| Formula | Space group | Case | Method | Remark | Result |
|---|---|---|---|---|---|
| LaPdBi2 | P4/nmm | (101) surface, 8.4 Å film | BLYP | - | DOS near EF (about ±0.2 eV) 0.676 states/eV per atom |
| ordered In0.125Ga0.875Te0.375Se0.625 | P3m1, #156 | neutral Te antisite on the Se site (site 1 of 5), 48-atom supercell | r2SCAN+D3(BJ) | - | average nearest-neighbor outward relaxation at the defect site 0.098 Å; displacement d_max of the most displaced host atom 0.100 Å |
| Sc5Co4Sn | P4/mmm, #123 | - | DFT (r2SCAN) | doubtful: it relaxed to a cell whose proportions differ from the given one's by over 8% | min. optical phonon freq. at Γ (imag. as negative) 61.54 cm-1 |
| ilmenite-type ZnSnO3 | R-3 | Co substituting for Zn, 12.5% Co | PBEsol+DMFT | - | largest persistent d-electron local moment in the paramagnet 2.888 Bohr magnetons; largest instantaneous d-electron local moment 2.909 Bohr magnetons |
| scheelite-type scandium orthovanadate | I41/a, #88 | W dopant on a vanadium site, 1 out of 8 | DD-RSH-CAM | - | calculated energy gap between occupied and unoccupied states 3.770 eV; net spin magnetisation per cell 1 Bohr magnetons; highest spin moment of any atom 0.842 Bohr magnetons |
| PbSb2O6-type manganese(II) antimonate | - | (11-20) surface plane, d_slab = 7.8 Å | DFT (r2SCAN) | - | mean nearest-neighbour distance 1.967 Å; geometric slab thickness excluding atomic radii 7.077 Å; minimum distance between any two atoms 1.874 Å |
| FeNiB2 | P21/m, #11 | (010) surface plane, d_slab = 4.5 Å | DFT (r2SCAN) | doubtful: it includes the strain energy of another functional's geometry | surface energy 2.78 J m⁻² |
| V3Cr3Mn2 | Pmmm | - | BLYP | - | DOS near EF (about ±0.4 eV) 0.660 states/eV per atom |
| ordered HfSe1.5Te0.5 | Pm, #6 | neutral O in an interstitial position, 24-atom supercell, referenced to the pure elements | N12 | doubtful: it includes the strain energy of another functional's geometry | formation energy E_f -2.16 eV |
| ordered K0.5Na0.5SnCl3 | R3, #146 | neutral Cl-site vacancy (site 1 of 2), 30-atom supercell | DFT-PBEsol | - | calculated largest Eg near the Fermi energy 1.355 eV; calculated energy gap between occupied and unoccupied states 0.518 eV |
| SrSn2Te3 | Pmc21 | - | hybrid DFT (HSE06) | - | calculated band gap 0.88 eV |
| Ba2MgGa7 | P-4m2, #115 | La dopant on a Ba site, doped with 25% lanthanum | rSCAN | doubtful | DOS near EF (about ±0.4 eV) 0.289 states/eV per atom |
| ordered Zr0.75Ti0.25Ni2 | Immm, #71 | - | EAM (force field) | doubtful: it relaxed to a cell whose proportions differ from the given one's by over 8% | bulk modulus K 136 GPa |
| V2CoRu | P4/mmm, #123 | - | PBEsol+DMFT | - | largest persistent d-electron local moment in the paramagnet 0.996 Bohr magnetons; largest instantaneous d-electron local moment 1.919 Bohr magnetons |
| YCu4 | I4/mmm, #139 | - | hybrid DFT (HSE06) | doubtful: it includes the strain energy of another functional's geometry | formation enthalpy -0.13 eV per atom |
| ordered Cd0.2Hg0.6Zn0.2Se | Imm2, #44 | Bi dopant on a Se site (site 4 of 5), 1 out of 15 | hybrid DFT (HSE06) | - | calculated energy gap between occupied and unoccupied states 0.000 eV |